TiGe2 [I4/mmm, no. 139], keeping the WGe2 lattice by SOGGA11 (remark: without LO-TO splitting) → highest optical phonon frequency at Γ 237 cm^-1
ZnAgAsO4 [Cmcm] by MACE-MPA-0+D3(BJ) (machine-learned potential) (remark: without LO-TO splitting) → highest optical phonon frequency at Γ 814 cm^-1